First-principles data

BN in F-43m, C on B's site next to O on N's site, charge -1, Cs symmetry, atom: the defect's C, with 2 N and 1 B as neighbours / RPBE at r2SCAN's lattice / Einstein wavenumber ν̃_E in the stiffest direction with the remaining atoms held fixed 1033 cm⁻¹
wurtzite AlN in P63mc, interstitial Al, charge -1, C1 symmetry, atom: the defect's Al, with 2 N and 5 Al as neighbours / HSE06 at r2SCAN's lattice (remark: the structure may be metastable in r2SCAN; the structure changed as it relaxed) / Einstein wavenumber ν̃_E in the stiffest direction with the remaining atoms held fixed 582 cm⁻¹